Simulation summary

We ran r2SCAN on B_{i} in elemental tantalum (P4_2/mnm) (in 1 bar B2H6 + 1 bar H2, provided no compound precipitates) (remark: this method missed its lab check on heats of solution; beyond the dilute limit, so only a formal value) and found that its log10 of the equilibrium concentration of dissolved B in atoms per host atom at 100 °C is 11.4, its log10 of the equilibrium concentration of dissolved B in atoms per host atom at 400 °C is 8.4 and its log10 of the equilibrium concentration of dissolved B in atoms per host atom at 800 °C is 7.1.